HSE06 hybrid DFT run on MgIr3 (#44), -0.75% biaxial strain in the (001) plane finished: DOS within ~0.2 eV of E_F = 0.344 states/eV per atom, average v_F = 7.317 10⁵ m/s, strain-induced change in total energy = 2.861 meV atom⁻¹, mean in-plane stress (negative in compression) = -4.286 GPa
optB86b-vdW run on Pt2Au3 (#166), -1% biaxial strain in the (0001) plane finished: DOS within ~0.2 eV of E_F = 0.450 states/eV per atom
vdW-DF-cx run on Sc2PdAg (#123) finished: DOS within ~0.2 eV of E_F = 0.850 states/eV per atom, average v_F = 4.498 10⁵ m/s
DFT (PBEsol) run on TaNbWSi6 (#42) finished: DOS within ~0.2 eV of E_F = 0.263 states/eV per atom, polycrystalline shear modulus in the Voigt-Reuss-Hill approximation = 164.8 GPa, polycrystalline Young's modulus (Hill) = 388.8 GPa, Poisson's ratio from the Hill-averaged bulk and shear moduli = 0.180, polycrystalline longitudinal sound velocity = 7.164 km/s, isotropic aggregate V_S = 4.477 km/s
MS2 run on SrAgNiZn (R3m) finished: DOS within ~0.2 eV of E_F = 0.529 states/eV per atom, average v_F = 5.029 10⁵ m/s
HISS run on LaLuPt2 (#38) finished: DOS within ~0.2 eV of E_F = 0.473 states/eV per atom, average v_F = 5.745 10⁵ m/s
DFT-LDA run on ordered In0.5Al0.5 (#11), on the lattice of InSn finished: DOS within ~0.2 eV of E_F = 0.478 states/eV per atom, average v_F = 10.38 10⁵ m/s
r2SCAN meta-GGA run on WNb5 (C2/m), on the lattice of WMo5 finished: DOS within ~0.2 eV of E_F = 1.020 states/eV per atom
WC run on Sr2AgZn (#38) finished: DOS within ~0.2 eV of E_F = 0.660 states/eV per atom, average v_F = 4.341 10⁵ m/s
AM05 run on SrPdP (#187) finished: DOS within ~0.2 eV of E_F = 0.417 states/eV per atom, average v_F = 6.501 10⁵ m/s
r2SCAN meta-GGA run on TiRhAl2 (P4/mmm), on the lattice of TiAgAl2 finished: DOS within ~0.2 eV of E_F = 0.628 states/eV per atom, average v_F = 3.880 10⁵ m/s
DFT (PBEsol) run on Ta4V2C3 (#156), on the lattice of Ta4Nb2C3 finished: DOS within ~0.2 eV of E_F = 0.367 states/eV per atom